Calculated properties

formula  symmetry  system  method  remark  highest zone-center phonon frequency [cm⁻¹]
D022 TaPd3  I4/mmm  -1.5% biaxial strain in the (001) plane  CHGNet 0.3.0 (machine-learned potential)  without LO-TO splitting  145
L12 TiPd3  -  +3% strain applied along the [111] axis  CHGNet 0.3.0 (machine-learned potential)  without LO-TO splitting  163
monoclinic HfZrS2Te2  Cm  -  HSE06+D3(BJ)  without LO-TO splitting  318
rhombohedral CdPbBr6  R-3  -  BEEF-vdW  without LO-TO splitting  138
CaYS2  P4/mmm  -  r2SCAN  without LO-TO splitting  304
tetragonal zinc indium selenide  P-42m  -1% (001) biaxial strain  HISS  without LO-TO splitting  227
orthorhombic ordered Ga0.5Al0.5P  Pmm2  -  r2SCAN+D3(BJ)-ATM  without LO-TO splitting  462
monoclinic yttrium digermanate  C2/m  -  PBEsol+SOC  without LO-TO splitting  934